With r2SCAN+SOC, we obtain for C1 Hf1 Nb1 Sn1 (space group P$\bar{3}$m1, trigonal) a D(E) averaged from about 0.2 eV below to about 0.2 eV above E$_F$ of 0.341 states/eV per atom.

Calculations on O1 Sc2 (space group P$\bar{3}$m1, trigonal) with LAK yield a formation enthalpy of -2.07 eV atom⁻¹.

Calculations on chalcopyrite MgGeAs$_2$ with HSE yield an average volume per atom of 24.6 A^3/atom.

Calculations on Ag1 Li1 Nb1 O6 Ta1 (space group R3, rhombohedral) with v2-sregTM (remark: doubtful) yield an electron effective mass of 1.72 mₑ.

Calculations on Cd1 P1 S2 Se1 (space group C2/m, monoclinic) with rVV10 (remark: without LO-TO splitting) yield a top zone-centre optical mode of 522 cm-1.

Calculations on Ir2 Mg1 Ta1 (space group P4/mmm, tetragonal) with r²SCAN yield a basal-plane resistivity scaling figure of merit (ρ$_{0λ}$) of 10.28 10⁻¹⁶ Ω m² and a ρ$_{0λ}$ along c of 6.991 10⁻¹⁶ Ω m².

Calculations on ordered Si$_{0.5}$Ge$_{0.5}$ (space group P$\bar{6}$m2, hexagonal) (at p = 6 GPa) with mTASK yield a computed min. direct gap of 1.691 eV.

In experiments on unstrained Ta (bcc, Im-3m), the resistivity is 12.5 μΩ cm (298 K). Calculations on bcc Ta ([110]–[001] shear strain: +6.75%) with r²SCAN yield an electrical resistivity at 300 K of 16.9 μΩ cm.